{"formula": "Li2B5N5(BH4)2", "sg": "P1, #1", "xc": "r2SCAN+rVV10", "theoretical density [g/cm3]": 1.43, "energy above the convex hull of competing phases [meV atom⁻¹]": 25, "cohesive energy per atom [eV atom⁻¹]": 4.91}
{"formula": "Na2BeTiO4", "sg": "I-4, #82", "xc": "DFT-r2SCAN", "theoretical density [g/cm3]": 2.94, "energy above the convex hull of competing phases [meV atom⁻¹]": 64, "cohesive energy per atom [eV atom⁻¹]": 5.43}
{"formula": "GeSiCl", "sg": "P-3m1, #164", "xc": "r2SCAN+rVV10", "theoretical density [g/cm3]": 3.11, "energy above the convex hull of competing phases [meV atom⁻¹]": 69, "cohesive energy per atom [eV atom⁻¹]": 3.95}
{"formula": "HfZr2N4", "sg": "R-3m", "xc": "r2SCAN+rVV10", "theoretical density [g/cm3]": 8.15, "energy above the convex hull of competing phases [meV atom⁻¹]": 69, "cohesive energy per atom [eV atom⁻¹]": 7.24}
{"formula": "NaH2Se(SeH)", "sg": "Cc, #9", "xc": "rev-vdW-DF2", "theoretical density [g/cm3]": 2.63}
{"formula": "TaSeS", "sg": "P63mc", "xc": "DFT-PBEsol", "theoretical density [g/cm3]": 8.16, "density of states at the Fermi level [per eV per atom]": 0.54}
{"formula": "KIrAs", "sg": "P4/nmm, #129", "xc": "r2SCAN+rVV10", "theoretical density [g/cm3]": 6.08, "energy above the convex hull of competing phases [meV atom⁻¹]": 29, "cohesive energy per atom [eV atom⁻¹]": 4.29, "density of states at the Fermi level [per eV per atom]": 0.52}
{"formula": "Sr2HfSnO6", "sg": "P21/m", "xc": "DFT-r2SCAN", "theoretical density [g/cm3]": 7.02, "energy above the convex hull of competing phases [meV atom⁻¹]": -5, "cohesive energy per atom [eV atom⁻¹]": 6.10}